Simulation summary

When a Mo(Ta) center in tetragonal Ti3TaRu2 (P4/mmm, No. 123) (1 in 4) is calculated with r2SCAN meta-GGA, the lattice constant a is 3.072 Å, the lattice parameter c is 9.706 Å, the average nearest-neighbor distance at the 14-coordinate dopant site is 2.959 Å and the relative change in volume per atom is -0.860 %.
We ran r2SCAN meta-GGA on a Cu(Au) center in hexagonal SrAu3Ag2 (P6/mmm, No. 191) (1 in 18) and found that its lattice constant a is 5.657 Å, its lattice parameter c is 4.589 Å, its average nearest-neighbor distance at the 8-coordinate dopant site is 2.703 Å and its relative change in volume per atom is -0.869 %.